Calculated properties

Ba9Nb10O30 (space group P-1) / DFT (r2SCAN) / net magnetic moment: 0.00 μB per atom
Sillén X1 phase BaBiO$_{2}$Br / r²SCAN+rVV10 / bulk modulus: 43 GPa
Ta2Ni5 (space group Ibam), (110) surface / DFT (r2SCAN) (remark: on (110), next to Ni) / barrier to splitting adsorbed CH4 in r2SCAN: 0.75 eV / barrier to splitting gaseous CH4 in r2SCAN: 0.623 eV / energy of CH4's fragments side by side in r2SCAN: -0.06 eV / transition-state energy for splitting CH4 in r2SCAN: 0.62 eV
RhPb15K8Cs8Cl48 (space group P-1, triclinic) / hybrid DFT (HSE06) / calculated band gap: 2.22 eV